DFT results

| compound | symmetry | case | theory | remark | result |
|---|---|---|---|---|---|
| TaWN2 | No. 156 | -0.8% equibiaxial strain in (0001) | PBE | - | lattice parameter a 3.028 Å; cell parameter along the c axis 12.55 Å; theoretical density 13.09 g/cm3; average nearest-neighbor distance 1.982 Å; shortest W–neighbor distance in the first coordination shell 1.963 Å; longest W bond length in the first coordination shell 2.103 Å |
| WMoSe4 | No. 187 | -2% equibiaxial strain in (0001) | GFN1-xTB (tight binding) | doubtful: it relaxed to a cell whose proportions differ from the given one's by over 8% | frequency of the lowest Γ-point optical mode (negative values denote imaginary frequencies) 22.84 1/cm |
| HgMg3S2Se2 | No. 25 | - | PBEsol | - | Hill shear modulus 15.77 GPa; aggregate Young's modulus Y (VRH) 43.06 GPa; Poisson's ratio (Hill) 0.365; longitudinal sound speed in the polycrystalline material 4.244 km s⁻¹; transverse sound velocity vt of the polycrystalline aggregate 1.956 km s⁻¹ |
| GeSc2Se2Te2 | Imm2 | - | PBE | - | cell volume per atom 26.7 A^3/atom |